Calculated properties

* short-circuited Ir(110)/HfO2(001)/Ir(110) capacitor with a monoclinic (P21/c) film, 8 cation planes thick, clamped to the polar phase's lattice, twofold axis a along the polar phase's long axis, fcc Ir strained to fit the film, abrupt single-domain model, at the narrower of its two interfaces: r²SCAN+rVV10 (remark: not checked against measurements) areal density of O(film)–Ir(electrode) contacts 6.4 per nm², smallest interatomic separation between film-side O and electrode-side Ir 1.93 Å, average contact length d_avg from oxygen in the film to iridium in the electrode 2.02 Å, areal density of Hf(film)–Ir(electrode) contacts 21.7 per nm², smallest interatomic separation between film-side Hf and electrode-side Ir 2.84 Å, average contact length d_avg from hafnium in the film to iridium in the electrode 3.28 Å